According to AM05, bcc Bi has a density of electronic states g(E) within roughly 0.2 eV on either side of the Fermi level of 0.640 states/eV per atom and a mean Fermi velocity ⟨vF⟩ of 13.83 10⁵ m/s. According to DFT-LDA, TiOH2 in P4/mmm has a V/N of 12.0 Å3/atom.